At the r²SCAN molecular dynamics level, a recoiling Ga atom in GaP (F-43m) (bonded to 4 P, 144-atom cell at 0 K, kicked along [0.34 0.92 -1], 49° from pointing at a bonded neighbour, on a line that passes 1.0 Å from the Ga atom 3.7 Å ahead, one trajectory after a recoil of 11.9 eV) shows a final N_vac(Ga) of 1, a final N_vac(P) of 0.00, a number of displaced atoms remaining (interstitial, off-site or antisite) of 1, a number of atoms relocated to another lattice site of their own species of 0.00 and a final displacement of the primary knock-on atom of 4.6 angstrom.